{"formula": "In4SnS7", "sg": "Pc", "xc": "r2SCAN+rVV10", "Bader volume averaged over In sites [Å3]": 18.7, "Bader volume averaged over Sn sites [Å3]": 31.5, "Bader volume averaged over S sites [Å3]": 31.4}
{"formula": "LiIn2CrBr6", "sg": "P21/c", "xc": "r2SCAN+U+rVV10", "Bader volume averaged over Li sites [Å3]": 3.9, "Bader volume averaged over In sites [Å3]": 29.2, "Bader volume averaged over Cr sites [Å3]": 10.2, "Bader volume averaged over Br sites [Å3]": 33.2}
{"formula": "monoclinic CrI6Mg2", "sg": "C2/m", "xc": "r2SCAN+U+rVV10", "Bader volume averaged over Mg sites [Å3]": 6.5, "Bader volume averaged over Cr sites [Å3]": 13.9, "Bader volume averaged over I sites [Å3]": 46.4}
{"formula": "tetragonal GaPd3Si4Y2", "sg": "P-4m2", "xc": "DFT-r2SCAN", "Bader volume averaged over Y sites [Å3]": 15.2, "Bader volume averaged over Pd sites [Å3]": 20.6, "Bader volume averaged over Ga sites [Å3]": 15.2, "Bader volume averaged over Si sites [Å3]": 15.9}
{"formula": "K2ZrH6", "sg": "Ama2", "xc": "DFT-r2SCAN", "Bader volume averaged over K sites [Å3]": 20.1, "Bader volume averaged over Zr sites [Å3]": 13.2, "Bader volume averaged over H sites [Å3]": 10.9}
{"formula": "tetragonal NiOPd", "sg": "P4/mmm", "xc": "DFT-r2SCAN", "Bader volume averaged over Ni sites [Å3]": 9.6, "Bader volume averaged over Pd sites [Å3]": 16.5, "Bader volume averaged over O sites [Å3]": 8.6}
{"formula": "orthorhombic As2Rh5Sr", "sg": "Immm", "xc": "DFT-r2SCAN", "Bader volume averaged over Sr sites [Å3]": 17.1, "Bader volume averaged over Rh sites [Å3]": 17.5, "Bader volume averaged over As sites [Å3]": 15.1}
{"formula": "Nb(AsF6)F4", "sg": "P-1", "xc": "r2SCAN+rVV10", "Bader volume averaged over Nb sites [Å3]": 9.0, "Bader volume averaged over As sites [Å3]": 5.1, "Bader volume averaged over F sites [Å3]": 14.4}